Computed values

formula & symmetry & method & remark & result \\
\hline
Sc4Ga3N7 & Immm, orthorhombic & PET-OMat-S+D3(BJ) (machine-learned potential) & - & lowest Γ-point phonon frequency excluding acoustic modes (imaginary reported as negative) -78.56 1/cm \\
HfTi2SiC4 & P3m1, trigonal & DFT (r2SCAN) & doubtful & total (electronic + ionic) dielectric constant 22.5 \\
KCdPO4 & I-4, tetragonal & MACE-MPA-0+D3(BJ) (machine-learned potential) & - & V/N 18.2 Å³ per atom \\
Ga4SiGe3O14 & R-3m & DFT-PBEsol & - & me* 0.22 mₑ \\